First-principles data

When the Ge(GeH3)(OH)F–GeH3 molecule in water (reactant state, dash marks the bond to be attacked) is calculated with ωB97M-V/SMD//B3LYP-D4, the Ge-Ge WBO (bond to leaving group) is 0.94, the IAO atomic charge at the Ge centre is 0.97 e, the IAO atomic charge on the departing Ge atom is 0.29 e, the HOMO eigenvalue is -9.304 eV and the lowest unoccupied molecular orbital (LUMO) energy (state may be diffuse) is 0.899 eV.
We ran ωB97M-V/SMD//B3LYP-D4 on the first transition state in the aqueous cleavage of the Ge-Ge bond of Ge(OGeH3)3-GeH3 (a cluster model of germanium under its native oxide) by HF2⁻ (3 further explicit waters, etchant at 1 mol/L, associative path; at this point: Ge-F forms) and found that its Ge-Ge WBO (bond to leaving group) is 0.91, its IAO atomic charge at the Ge centre is 1.30 e, its IAO atomic charge on the departing Ge atom is 0.32 e and its Ge-F Wiberg bond order (forming bond) is 0.10.
When the first intermediate in the aqueous oxidation of the Ge-Ge bond of GeH(OH)2-GeH3 (a cluster model of germanium) by H2SO5 (3 further explicit waters, etchant at 1 mol/L, its parts already together, multistep oxidation; at this point: adduct) is calculated with ωB97M-V/SMD//B3LYP-D4, the Ge-Ge WBO (bond to leaving group) is 0.94, the IAO atomic charge at the Ge centre is 1.01 e and the IAO atomic charge on the departing Ge atom is 0.30 e.
When the second transition state in the aqueous oxidation of the Ge-Ge bond of GeH(GeH3)(OH)-GeH3 (a cluster model of germanium) by peracetic acid with HF (3 further explicit waters, etchant at 1 mol/L, its parts already together, multistep oxidation; at this point: 2 Ge-O bonds form, Ge-Ge breaks and O-O breaks) is calculated with ωB97M-V/SMD//B3LYP-D4 (remark: probably too high, as this functional overestimates saddles with a long O-O bond), the Ge-Ge WBO (bond to leaving group) is 0.65, the IAO atomic charge at the Ge centre is 0.64 e, the IAO atomic charge on the departing Ge atom is 0.34 e and the Ge-O Wiberg bond order (forming bond) is 0.08.
We ran ωB97M-V/SMD//B3LYP-D4 on the first transition state in the aqueous cleavage of the Ge-Ge bond of GeH(OH)2-GeH3 (a cluster model of germanium) by HF2⁻ with NH4⁺ (3 further explicit waters, etchant at 1 mol/L, its parts already together, associative path; at this point: Ge-F forms) and found that its Ge-Ge WBO (bond to leaving group) is 0.95, its IAO atomic charge at the Ge centre is 1.03 e, its IAO atomic charge on the departing Ge atom is 0.28 e and its Ge-F Wiberg bond order (forming bond) is 0.14.
When the first intermediate in the aqueous cleavage of the Ge-Ge bond of Ge(OH)-Ge at a corner of a ten-atom cage cut from germanium and capped with H, as on a (111) face (a cluster model of germanium) by HF2⁻ (3 further explicit waters, etchant at 1 mol/L, associative path; at this point: adduct) is calculated with ωB97M-V/SMD//B3LYP-D4, the Ge-Ge WBO (bond to leaving group) is 0.85, the IAO atomic charge at the Ge centre is 0.58 e, the IAO atomic charge on the departing Ge atom is 0.03 e and the Wiberg bond index (WBI) for the new Ge-F bond is 0.26.